First-principles data

r2SCAN with HSE06 band edges + a polaron self-interaction correction run on zircon-type ZrSiO₄, Ga substituting for Si (remark: this method missed its lab check on levels) finished: zero-phonon line energy E_ZPL for capture of an electron by the defect with charge 0 = 5.39 eV, relaxation energy for electron capture in charge state 0 = 1.17 eV, mean energy of the phonons coupled to electron capture by a center of charge 0 = 57 meV, lower bound on the electron–phonon coupling strength (Huang–Rhys S) for electron capture at defect charge 0 = 20.5, configuration-coordinate crossing-point barrier for electron capture by the 0 charge state = 3.81 eV, emission FWHM at room temperature for electron capture in charge state 0 = 0.68 eV
HSE06 run on orthorhombic ordered Mg₀.₅Zn₀.₅O [No. 26], Li substituting for Zn, alloy with ordered site occupancies (remark: a lower state may be missing; a charge may not be stable; not checked against measurements) finished: zero-phonon line energy E_ZPL for capture of an electron by the defect with charge 0 = 3.20 eV, relaxation energy for electron capture in charge state 0 = 1.16 eV, mean energy of the phonons coupled to electron capture by a center of charge 0 = 54 meV, lower bound on the electron–phonon coupling strength (Huang–Rhys S) for electron capture at defect charge 0 = 21.5, configuration-coordinate crossing-point barrier for electron capture by the 0 charge state = 0.90 eV, emission peak energy for radiative electron capture in charge state 0 = 2.04 eV